Simulation summary

Crystal & Space group & Theory & Remark & net magnetic moment μ [Bohr magnetons per atom] \\
\hline
Ta3Co2 & P4/mbm & DFT (r2SCAN) & - & 0.0 \\
boric oxide & I213 & DFT (r2SCAN) & - & 0.0 \\
NaLu(SO4)2 & P21/m & DFT (r2SCAN) & - & 0.0 \\
CaThF5 & P212121 & DFT (r2SCAN) & - & 0.0 \\
Hf3Zr2RuSn3 & P63/mcm & DFT (r2SCAN) & - & 0.0 \\
HoB4 & P4/mbm & DFT-PBE & 4f moments left out & 0.0 \\
Fe2Ge2O7 & C2/m & DFT (r2SCAN) & - & 0.0 \\
CuCl4 & P21/c & r2SCAN+rVV10 & the magnetic order is undecided & 0.2 \\
Cs3TlF6 & P21/c & DFT (r2SCAN) & - & 0.0 \\
NbFeGe & P-62m & DFT (r2SCAN) & - & 0.0 \\
Na2Be2AsP & P4mm & HSEsol & - & 0.0 \\
Pd2AgGa & P4/mmm & DFT (r2SCAN) & - & 0.0 \\
Fe2As2O7 & P1 & DFT (r2SCAN) & - & 0.0 \\
BiUSe & P4/nmm & DFT (r2SCAN) & the magnetic order is undecided & 1.0 \\
Ta2CCl2 & P-3m1 & r2SCAN+rVV10 & - & 0.0 \\
Ni2ScMoO6 & P1 & r2SCAN+U & - & 0.1 \\
YbCoH3 & Pm-3m & DFT (r2SCAN) & - & 0.0 \\
SnAs2S & Pmn21 & vdW-DF-cx & - & 0.0 \\
CoO(OH) & R3m & DFT-PBEsol & - & 0.0 \\
Tl2OsO2Cl4 & I4/mmm & r2SCAN+rVV10 & - & 0.0 \\
NaMnInS3 & P21 & DFT (r2SCAN) & - & 0.0 \\
Li2PrZn4 & I4/mmm & DFT (r2SCAN) & 4f moments left out & 0.0 \\
BaPd(BO3)2 & R-3 & DFT (r2SCAN) & - & 0.0 \\
YbFe4Ge2 & P42/mnm & DFT (r2SCAN) & - & 1.5 \\
Gd2Re2Si2C & C2/m & DFT (r2SCAN) & - & 0.0 \\
KIrTaO6 & Imm2 & r2SCAN+rVV10 & - & 0.0 \\
Sr2EuSnS4 & P4/mmm & DFT (r2SCAN) & - & 0.0 \\
CrVTe4 & P2/m & DFT (r2SCAN) & - & 0.8 \\
RbPN2 & R-3m & DFT-PBE & - & 0.0 \\
tetragonal double perovskite Sr2GaSbO6 & - & DFT (r2SCAN) & - & 0.0 \\
Ti2Cu2Sn & P4/mbm & DFT (r2SCAN) & the magnetic order is undecided & 0.0 \\
LuYMgHg & F-43m & DFT (r2SCAN) & - & 0.0 \\